tetragonal VTiZr₂N₄ in No. 139 was studied in PBEsol (remark: not the ground state), where its density equals 6.628 g/cm³, its mean distance to the nearest neighbour equals 2.180 Å, its lattice constant a equals 4.400 Å, its lattice constant c equals 8.731 Å and its mean distance from the V site to its 6 nearest neighbours equals 2.197 Å. rhombohedral AlLuIn₂Se₆ in No. 146 was studied in r2SCAN, where its density equals 6.081 g/cm³, its mean distance to the nearest neighbour equals 2.616 Å, its lattice constant a equals 6.813 Å, its lattice constant c equals 18.45 Å and its mean distance from Se to its 4 nearest neighbours equals 2.732 Å.